Computed values

## wurtzite GaN with Y on 33.3% of the cation sites, (0001) film at +2% biaxial strain, one quasi-random Ga32Y16N48 cell
r2SCAN+rVV10 results
remark: not checked against measurements
clamped static relative permittivity perpendicular to the c axis: 12.20
ε_∥(0) for E ∥ c at fixed strain: 16.42

## Ga-substituted wurtzite Al0.75Sc0.25N (8.33% cation-site substitution), (0001) film at +1% biaxial strain, one quasi-random Al32Sc12Ga4N48 cell
DFT-PBEsol results
remark: not checked against measurements
clamped static relative permittivity perpendicular to the c axis: 9.90
ε_∥(0) for E ∥ c at fixed strain: 13.49

## Sr and Sn co-doped wurtzite GaN (25% and 25% of cation sites, respectively), stress-free, one quasi-random Ga24Sr12Sn12N48 cell
DFT-HSE06 results
remark: not checked against measurements
clamped static relative permittivity perpendicular to the c axis: 12.42
ε_∥(0) for E ∥ c at fixed strain: 13.92

## Y-substituted wurtzite Al0.83Sc0.17N (12.5% cation-site substitution), stress-free, one quasi-random Al34Sc8Y6N48 cell
r2SCAN+rVV10 results
clamped static relative permittivity perpendicular to the c axis: 9.60
ε_∥(0) for E ∥ c at fixed strain: 12.80

## B-substituted wurtzite GaN (8.33% cation-site substitution), (0001) film at -1% biaxial strain, one quasi-random Ga44B4N48 cell
r2SCAN+rVV10 results
remark: not checked against measurements
clamped static relative permittivity perpendicular to the c axis: 9.44
ε_∥(0) for E ∥ c at fixed strain: 10.89

## Sc-substituted wurtzite GaN (33.3% cation-site substitution), (0001) film at +1% biaxial strain, one quasi-random Ga32Sc16N48 cell
DFT-r2SCAN results
remark: not checked against measurements
clamped static relative permittivity perpendicular to the c axis: 10.94
ε_∥(0) for E ∥ c at fixed strain: 13.90

## B-substituted wurtzite Al0.75Sc0.25N (8.33% cation-site substitution), (0001) film at +3% biaxial strain, one quasi-random Al32Sc12B4N48 cell
DFT (LDA) results
remark: not checked against measurements
clamped static relative permittivity perpendicular to the c axis: 10.52
ε_∥(0) for E ∥ c at fixed strain: 15.50

## wurtzite AlN with In on 8.33% of the cation sites, (0001) film at -2% biaxial strain, one quasi-random Al44In4N48 cell
r2SCAN+rVV10 results
remark: not checked against measurements
clamped static relative permittivity perpendicular to the c axis: 7.76
ε_∥(0) for E ∥ c at fixed strain: 9.12

## Zn and Zr co-doped wurtzite AlN (4.17% and 4.17% of cation sites, respectively), stress-free, one quasi-random Al44Zn2Zr2N48 cell
DFT-PBEsol results
clamped static relative permittivity perpendicular to the c axis: 8.78
ε_∥(0) for E ∥ c at fixed strain: 10.76

## Zn and Zr co-doped wurtzite AlN (8.33% and 8.33% of cation sites, respectively), (0001) film at -2% biaxial strain, one quasi-random Al40Zn4Zr4N48 cell
r2SCAN+rVV10 results
remark: not checked against measurements
clamped static relative permittivity perpendicular to the c axis: 8.61
ε_∥(0) for E ∥ c at fixed strain: 11.12

## La-substituted wurtzite GaN (8.33% cation-site substitution), (0001) film at 0% biaxial strain, one quasi-random Ga44La4N48 cell
r2SCAN+rVV10 results
remark: not checked against measurements
clamped static relative permittivity perpendicular to the c axis: 11.13
ε_∥(0) for E ∥ c at fixed strain: 12.43

## Li and Ga co-doped wurtzite ZnO (25% and 25% of cation sites, respectively), stress-free, one quasi-random Zn24Li12Ga12O48 cell
DFT-PBEsol results
remark: not checked against measurements
clamped static relative permittivity perpendicular to the c axis: 9.61
ε_∥(0) for E ∥ c at fixed strain: 10.26